Within r2SCAN meta-GGA, the (11-20) surface of Li2Nb2Se3S in P3m1 (6.9 Å film) is found to have an electron affinity of 4.12 eV.

Within DFT (PBEsol), the (001) surface of low cristobalite (SiO2) (8.8 Å thick film) is found to have an electron affinity of 4.41 eV. When SiO2 (amorphous) is measured, the electron affinity is 0.9 eV (298 K).

Within HSE06 hybrid DFT, the (110) surface of Sc3MoN4 in P2/c (7.9 Å thick film) is found to have an electron affinity of 2.27 eV.

A free-standing 2D crystal of Mg2SeI2 in R-3m (3-layer-thick film) was studied in rev-vdW-DF2, where its electron affinity equals 3.73 eV.

Within rev-vdW-DF2, a sheet of InSiS3 in P-31m (1 layer) is found to have an electron affinity of 4.66 eV.

Within r2SCAN+D3(BJ), a free-standing 2D crystal of As5P in Aem2 (1L nanosheet) (remark: doubtful) is found to have an electron affinity of 3.80 eV.

Within r2SCAN+D3(BJ)-ATM, the (001) surface of NaScGe2O6 in C2/c (8.0 Å thick film) is found to have an electron affinity of 3.74 eV.

Within MS2, a free-standing 2D crystal of Pt2SSe3 is found to have an electron affinity of 4.33 eV.